Within PBEsol on HSE06 geometries, the (C_B + H_i) complex in cubic BN (charge -1, spin 1/2, about Cs symmetry, nucleus: B with 4 N at 1.53 to 1.57 Å, 2.21 Å from the atom with the most spin, mean of 2 alike) (remark: this charge is never the stable one) is found to have a ¹¹B isotropic HFCC of 3.88 MHz, a ¹¹B anisotropic hyperfine constant b (A∥ = a + 2b) of 1.05 MHz, a nuclear quadrupole coupling constant of ¹¹B of -0.22 MHz and an integrated spin magnetization in the atom's Voronoi volume of 0.011 electrons.